Calculated properties

[optB88-vdW//r2SCAN+rVV10] hydroxylated monoclinic HfO2(-111), with 2.3 terminal OH and 2.3 bridging OH per nm², reaction O-H* + MoO2Cl2 → O-MoO2Cl* + HCl at a full inhibitor layer of butanethiol (bound by BuSH + OH* → C4H9S* + H2O; 3.8 per nm²), 1.31 nm² cell (remark: not checked against measurements; from a constrained structure, not a true saddle; the inhibitors move aside, over an unknown barrier; the products lie above the transition state): transition-state energy relative to the separated reactants = 0.30 eV, shift of the transition-state energy by the inhibitor, inhibited less uninhibited surface, each at its best site = 1.98 eV
[r2SCAN+rVV10] bare W(110) surface, reaction MoO2Br2 → MoO2Br* + Br* at a full inhibitor layer of bis(dimethylamino)dimethylsilane (bound by SiMe2(NMe2)2 → SiC4H12N* + C2H6N*; 1.3 per nm²), less one molecule per cell,, supercell area of 1.48 nm² (remark: not checked against measurements; an unconfirmed saddle; other bonds change too): transition-state energy relative to the separated reactants = -4.84 eV, shift of the transition-state energy by the inhibitor, inhibited less uninhibited surface, each at its best site = 0.72 eV
[r2SCAN+rVV10] TiN(111) with a full O overlayer on the next-layer N sites, a third of it H-terminated, carrying O-MoOCl3* from MoOCl4 + O-H* → O-MoOCl3* + HCl, reaction MoOCl3* + H2 → MoHOCl2* + HCl, supercell area of 0.93 nm² (remark: not checked against measurements; the precursor's own reaction is doubtful; the reference surface relaxed to a lower form): transition-state energy relative to the separated reactants = 0.94 eV, reaction energy with the products still adsorbed, referenced to the separated reactants = 0.42 eV, overall reaction energy, separated reactants to separated products = 0.90 eV, gaseous product desorption energy = 0.49 eV
[rev-vdW-DF2//r2SCAN+rVV10] bare Ru(0001) surface, reaction Hf(MeCp)2Me2 → C14H19Hf* + H* (by C-H scission; Hf(MeCp)2Me2 = dimethylbis(methylcyclopentadienyl)hafnium) at a full inhibitor layer of (dimethylamino)trimethylsilane (bound by SiMe3(NMe2) → SiC5H14N* + ½ H2; 1.9 per nm²), supercell area of 1.57 nm² (remark: not checked against measurements; the inhibitors move aside, over an unknown barrier): transition-state energy relative to the separated reactants = 0.98 eV, activation barrier from the adsorbed state = 1.63 eV, shift of the transition-state energy by the inhibitor, inhibited less uninhibited surface, each at its best site = 3.07 eV, reaction energy with the products still adsorbed, referenced to the separated reactants = 0.28 eV
[rev-vdW-DF2//r2SCAN+rVV10] bare Cu(111) surface, reaction HfCp(NMe2)3 → C11H22HfN3* + H* (by C-H scission; HfCp(NMe2)3 = (cyclopentadienyl)tris(dimethylamido)hafnium) at a full inhibitor layer of butyltrihydroxysilane (bound by Si(nBu)(OH)3 → SiC4H11O3* + ½ H2; 5.4 per nm²), supercell area of 1.48 nm² (remark: not checked against measurements; a surface atom is drawn up, over an unknown barrier; from a constrained structure, not a true saddle; the reference layer relaxed to a lower form): transition-state energy relative to the separated reactants = 3.36 eV, activation barrier from the adsorbed state = 3.84 eV, shift of the transition-state energy by the inhibitor, inhibited less uninhibited surface, each at its best site = 3.70 eV